First-principles data

Q: What does DFT (r2SCAN) give for Cl bound to the Rh vacancy in orthorhombic RhSi (#62) (remark: not checked against measurements)?
A: The log10 of the vacancy-to-host-atom ratio at which half of the chlorine is trapped at 100 °C is -51.2, the log10 of the vacancy-to-host-atom ratio at which half of the chlorine is trapped at 400 °C is -28.4 and the log10 of the vacancy-to-host-atom ratio at which half of the chlorine is trapped at 800 °C is -17.8.

Task: estimate the DFT (r2SCAN) result for Cl bound to the Pt vacancy in cubic PtAl$_{2}$ (#225) (remark: not checked against measurements; the lowest interstitial has a host atom off its site, which may take a high barrier to reach; in the undisturbed crystal it would dissolve less, bind to vacancies much more strongly and perhaps move faster).
Answer: log10 of the vacancy-to-host-atom ratio at which half of the chlorine is trapped at 100 °C -29.8, log10 of the vacancy-to-host-atom ratio at which half of the chlorine is trapped at 400 °C -16.6 and log10 of the vacancy-to-host-atom ratio at which half of the chlorine is trapped at 800 °C -10.5